Calculated properties

1. InAlNbTe5 in #2: r2SCAN+rVV10 mean atomic volume 33 Å^3/atom
2. Cs2BaTe2O8 in #8: HSE06 computed direct gap Eg^dir 4.84 eV
3. LaHg2 in #194, (10-13) facet: r2SCAN γ_surf 0.8 J m⁻²
4. Co4Ni3Pd in Amm2: r2SCAN largest atom-resolved magnetic moment 2.10 Bohr magnetons, saturation magnetization 1.34 T, modulus of the electron spin polarization P(EF) 52 %, energy of the lowest non-ferromagnetic order relative to the ferromagnetic state 95 meV per magnetic atom